DFT results

With r²SCAN+SOC, we obtain for a neutral Si-on-Pd antisite in Ba2Pd6SiP in R-3m (30-atom cell) an electronic density of states near the Fermi level (within about 0.4 eV) of 0.352 states/eV per atom.
With MS1, we obtain for WInO$_4$ in P2$_1$/c an electronic density of states near the Fermi level (within about 0.4 eV) of 0.396 states/eV per atom.